DFT results

rhombohedral CdInAsS in R3m, rhombohedral | MACE-MPA-0 (machine-learned potential) | bulk modulus: 53 GPa
Ga6NP4As in R3 | PBEsol | bulk modulus: 90 GPa
cubic ZrIrCoAl in F4̄3m, cubic | HSE12s | bulk modulus: 181 GPa
MgCuP in F-43m | PBEsol+D3(BJ) | bulk modulus: 98 GPa
rhombohedral Mg₂Al₃GaO₈ in R3̄m, rhombohedral | PBEsol | bulk modulus: 186 GPa
orthorhombic NbRuIrMo in Pmmm, orthorhombic | SevenNet-l3i5 (machine-learned potential) | bulk modulus: 260 GPa
orthorhombic Rb₄HI₃ in Cmmm, orthorhombic | PBEsol | bulk modulus: 11 GPa
Sc3SeTe2 in Immm | HSE06 | bulk modulus: 71 GPa
Ba2PtSe in R-3m | PET-OMat-S+D3(BJ) (machine-learned potential) | bulk modulus: 40 GPa
La6MoS12 in R-3 | PBEsol | bulk modulus: 60 GPa
BeOsGe in I4mm | PET-OMat-S (machine-learned potential) | bulk modulus: 210 GPa
monoclinic MgCdZnO₃ in Cm, monoclinic | PBEsol | bulk modulus: 121 GPa